Computed values

When NaRbI2 [R-3m] is calculated with r²SCAN+rVV10, the electrons per atom (filled shells, Rb 4p) is 6.0, the band centre from the valence band top (filled shells, Rb 4p) is -9.56 eV, the electrons per atom (filled shells, I 5p) is 5.7 and the band centre from the valence band top (filled shells, I 5p) is -0.70 eV.